| Compound | Space group | Case | Functional | Result |
|---|---|---|---|---|
| Ga₃AlPAs₃ | No. 7 | Hg substitutional on Al (Hg_Al), 1 in 4 | DFT-r2SCAN | lattice parameter a 6.930 angstrom; b lattice parameter 6.919 angstrom; cell parameter along the c axis 6.898 angstrom; ⟨d_NN⟩ (dopant site, 4-fold coordination) 2.626 angstrom; volume change per atom 0.896 % |
| B2 TiRu | No. 221 | Pb substitutional on Ru (Pb_Ru), 12.5% Pb | DFT-r2SCAN | lattice parameter a 3.112 angstrom; ⟨d_NN⟩ (dopant site, 8-fold coordination) 2.779 angstrom; volume change per atom 4.526 % |
| Rh | Fm-3m | Zn substituting for Rh, 1 in 27 | DFT-r2SCAN | lattice parameter a 3.804 angstrom; ⟨d_NN⟩ (dopant site, 12-fold coordination) 2.687 angstrom; volume change per atom -0.022 % |
| MgCd₃Zn₂S₆ | No. 157 | - | DFT-HSE06 | lattice parameter a 6.973 angstrom; cell parameter along the c axis 6.593 angstrom; crystal density 4.095 g/cm3; mean NN distance 2.418 angstrom; smallest interatomic separation 2.351 angstrom |